First-principles data

- (010) monoclinic Co₃Cu₃Ta₂ surface (Cm, no. 8), 7.2 Å film: DFT-LDA magnetic moment 0.07 μB per atom
- monoclinic CuIr (C2/m, no. 12): r2SCAN meta-GGA volume 13.1 Å³/atom
- hexagonal CaLiSn (P6̄m2, no. 187): WC D(E) averaged from about 0.2 eV below to about 0.2 eV above EF 0.382 states/eV per atom
- Fe₂Ni₆Pd, (001) slab, about 7 Å thick (on the ordered crystal's own axes), with Pt for the outermost Ni: DFT (PBEsol) mean nearest-neighbour distance 2.491 Å, out-of-plane distance between the outermost atoms 6.548 Å, distance from a substituted site to the nearest host atom in the film 2.503 Å
- Zr2Ti2As4TeSe3 (C2): r2SCAN meta-GGA formation energy -1.05 eV/atom
- hexagonal Ge₅Y₃ (P6̄2c, no. 190), Ca substitutional on Y, 1 in 12: DFT (PBEsol) (remark: doubtful) ΔE_sub 0.86 eV
- (010) monoclinic Ag₄AuPd surface (C2/m, no. 12), 4.1 Å film: r2SCAN meta-GGA mean nearest-neighbour distance 2.787 Å, separation of the film's two opposite outermost atomic planes 2.116 Å, shortest nearest-neighbor distance 2.777 Å
- hexagonal BPt₄Sr (P6/mmm, no. 191), Al substitutional on Pt (6-fold site), 1 in 24: HSE06 hybrid DFT D(E) averaged from about 0.4 eV below to about 0.4 eV above EF 0.278 states/eV per atom
- monoclinic CdMg₃Se₆Zn₂ (Cm, no. 8): DFT (PBEsol) calculated maximum bandgap in the neighbourhood of the Fermi energy 1.442 eV, calculated E_LUMO − E_HOMO 1.442 eV
- MgHg3S2Te2 (Cm): HSE06 hybrid DFT (remark: doubtful: the k-mesh, or the interpolation on it, may be too coarse) calculated bandgap energy 0.17 eV
- (112̄0) rhombohedral Cu₂MgSe₂ surface (R3̄m, no. 166), 15.7 Å film: r2SCAN+D3(BJ)-ATM surface energy 0.68 J/m^2
- (112̄0) rhombohedral Bi₂LaY surface (R3̄m, no. 166), 4.5 Å film: PET-OMat-S (machine-learned potential) surface energy 0.72 J/m^2
- monoclinic Pt₂Se₈SnTa (Pm, no. 6): optPBE-vdW D(E) averaged from about 0.4 eV below to about 0.4 eV above EF 0.263 states/eV per atom
- GaAlSb2 (R3m), neutral Al vacancy (site 2 of 2), 32-atom cell: r2SCAN meta-GGA average outward movement of the atoms coordinating the defect site -0.171 Å, maximum host-atom displacement Δr_max 0.207 Å
- trigonal Mg₃Pt₂Rh (P3̄m1, no. 164): r2SCAN meta-GGA volume 15.1 Å³/atom
- (010) orthorhombic Co₂S₂Sc₇ surface (Imm2, no. 44), 6.8 Å film: DFT (PBEsol) D(E) averaged from about 0.2 eV below to about 0.2 eV above EF 1.206 states/eV per atom
- monoclinic O₃W (P2₁/c, no. 14), Pd substitutional on W (site 1 of 2), 1 in 8: DD-r2SCANH (remark: doubtful) calculated maximum bandgap in the neighbourhood of the Fermi energy 1.161 eV, total spin magnetic moment of the cell 2 μB; vs experiment: undoped O3W (P21/c): band gap = 2.7 eV
- trigonal Al₆CuNiPt₂ (P3m1, no. 156): SevenNet-0 (machine-learned potential) volume 15.4 Å³/atom
- (101̄0) trigonal CuIn₂Ni₂ surface (P3̄m1, no. 164), 7.1 Å film: DFT (PBEsol) surface energy 1.66 J/m^2
- layered LiNbO₂, Mn substitutional on Nb, 1 in 8: HSEsol (remark: doubtful) calculated maximum bandgap in the neighbourhood of the Fermi energy 0.493 eV
- monoclinic Fe₃MnNi₂Pt₆ (C2/m, no. 12): DFT (PBEsol) (remark: not the ground state) formation energy -0.18 eV/atom
- monoclinic O₈Sc₂V₃ (C2/m, no. 12), N substitutional on O (next to 1 Sc and 2 V), 1 in 16: DFT (PBEsol) D(E) averaged from about 0.4 eV below to about 0.4 eV above EF 0.445 states/eV per atom, DOS spin polarization near EF 58.06 %, total spin magnetic moment of the cell 8.713 μB, largest local magnetic moment (spin contribution) 1.329 μB
- Pb3SnS3Se (R3m), neutral S-on-Se antisite, 32-atom cell: r2SCAN+rVV10 (remark: doubtful: the cells may differ in a second way, such as a distortion that only some of them made, so their differences needn't come from the stated change) calculated maximum bandgap in the neighbourhood of the Fermi energy 0.284 eV, calculated E_LUMO − E_HOMO 0.284 eV
- SrLaTeSe (R3m), (11-20) surface, 8.8 Å film: DFT (PBEsol) surface energy 0.79 J/m^2